We ran PBE+D3 on ZnCd₂S₂Se (100) (No. 119) (6.1 Å thick layer) (remark: doubtful: it includes the strain energy of another functional's geometry) and found that its surface energy is 0.57 J m-2.
When CuNiCo (100) (No. 107) (6.2 Å thick layer) is calculated with EAM (force field), the surface energy is 2.00 J m-2.
When hexagonal close-packed palladium (0001) (18.5 Å thick layer) is calculated with PBE, the surface energy is 1.25 J m-2. In the lab, Pd (fcc, Fm-3m) shows a mean surface energy of 2.1 J/m².
When silver (112̄0) (No. 166) (7.1 Å thick layer) is calculated with LDA (remark: doubtful: it includes the strain energy of another functional's geometry), the surface energy is 1.50 J m-2. In the lab, Ag (Fm-3m) shows a mean surface energy of 1.14 J/m² (crystal-vapour).
When the (111) surface of L12 Fe3Ga (Pm-3m) (8.3 Å film) is calculated with MACE-MPA-0 (machine-learned potential), the surface energy is 1.73 J m-2.
When Nb₂CSb MAX phase (112̄0) (No. 194) (6.6 Å thick layer) is calculated with PBEsol, the surface energy is 2.09 J m-2.
We ran MACE-MPA-0 (machine-learned potential) on Cu₄Ni (101̄1) (No. 166) (4.3 Å thick layer) and found that its surface energy is 1.63 J m-2.
We ran r2SCAN on the (100) face of stishovite (silica) (8.5 Å thick layer) and found that its surface energy is 1.33 J m-2. In experiments on SiO2 (amorphous), the mean surface energy is 0.26 J/m² (296 K, total surface energy, anhydrous, heat of solution).
We ran PBEsol on Si₂CGe (112̄0) (No. 156) (5.2 Å thick layer) and found that its surface energy is 0.73 J m-2.
We ran vdW-DF-C09 on the (010) surface of ZrRuP (Pnma) (7.7 Å film) (remark: doubtful: it includes the strain energy of another functional's geometry) and found that its surface energy is 2.87 J m-2.
We ran PBEsol on the (001) surface of FeB-type TiSi (Pnma) (7.4 Å film) (remark: doubtful: it includes the strain energy of another functional's geometry) and found that its surface energy is 2.71 J m-2.
We ran PBEsol on ordered Hf₀.₅Zr₀.₅O₂ (001) (No. 4) (15.9 Å thick layer) (remark: doubtful: it includes the strain energy of another functional's geometry) and found that its surface energy is 2.66 J m-2.
When NiRuHf₂ (110) (No. 123) (6.8 Å thick layer) is calculated with PET-OMat-S (machine-learned potential), the surface energy is 1.72 J m-2.
We ran LDA on orthorhombic magnesium silicon nitride (010) (No. 33) (16.2 Å thick layer) (remark: doubtful: it includes the strain energy of another functional's geometry) and found that its surface energy is 2.24 J m-2.
When the (110) surface of PbGe (F-43m) (6.8 Å film) is calculated with PET-OMAD-S (machine-learned potential), the surface energy is 0.55 J m-2.
When AgZr₂ (001) (No. 139) (6.0 Å thick layer) is calculated with PBEsol, the surface energy is 2.43 J m-2.
We ran PBE on the (100) surface of Pt2Mo-type VNi2 (Immm) (6.3 Å film) and found that its surface energy is 2.60 J m-2.
When CrSr₃N₃ (0001) (No. 176) (7.9 Å thick layer) is calculated with PBE (remark: doubtful), the surface energy is 0.64 J m-2.
When the (11-20) surface of delafossite CuYO2 (R-3m) (3.5 Å film) is calculated with PBE, the surface energy is 0.75 J m-2.
We ran r²SCAN+SOC on ordered Ba₀.₅Sr₀.₅Si₂ (110) (No. 20) (20.0 Å thick layer) (remark: doubtful: it includes the strain energy of another functional's geometry) and found that its surface energy is 0.89 J m-2.
When Ni₂CoMn (110) (No. 47) (8.3 Å thick layer) is calculated with PET-OMat-S (machine-learned potential), the surface energy is 1.96 J m-2.
When the (10-10) surface of dhcp Al (P63/mmc) (12.4 Å film) is calculated with PET-OMAD-S (machine-learned potential), the surface energy is 0.96 J m-2. As measured, Al (Fm-3m) has a mean surface energy of 1.08 J/m² (at the melting point).
When silicon carbide (112̄0) (No. 194) (8.6 Å thick layer) is calculated with r2SCAN (remark: doubtful: it includes the strain energy of another functional's geometry), the surface energy is 2.76 J m-2. Experimentally, SiC (hexagonal, P63mc) has a mean surface energy of 3 J/m².
When lanthanum copper oxyselenide (100) (No. 129) (4.1 Å thick layer) is calculated with PBE+D3, the surface energy is 0.88 J m-2.
We ran PBE on wurtzite beryllium oxide (101̄0) (No. 186) (14.0 Å thick layer) (remark: doubtful: it includes the strain energy of another functional's geometry) and found that its surface energy is 1.71 J m-2.
We ran PET-OMat-S (machine-learned potential) on NbTa₂C₃ (001) (No. 71) (9.4 Å thick layer) and found that its surface energy is 2.91 J m-2.
When the (11-20) surface of PbCdTe2 (R-3m) (9.0 Å film) is calculated with PBEsol, the surface energy is 0.29 J m-2.
When AgAu (112̄0) (No. 166) (7.2 Å thick layer) is calculated with PBEsol, the surface energy is 1.20 J m-2.
When zinc-blende indium phosphide (110) (16.9 Å thick layer) is calculated with r2SCAN, the surface energy is 0.72 J m-2. Experiment gives it a surface energy of 0.86 J/m² ((110) face, fracture surface energy).
When ordered Sn₀.₅Ge₀.₅O₂ (010) (No. 65) (13.3 Å thick layer) is calculated with PBE, the surface energy is 0.91 J m-2.
When the (100) surface of LaCuSbO (P4/nmm) (8.2 Å film) is calculated with MACE-MPA-0 (machine-learned potential), the surface energy is 0.70 J m-2.
We ran r2SCAN on In₃P₂As (100) (No. 44) (4.2 Å thick layer) and found that its surface energy is 0.54 J m-2.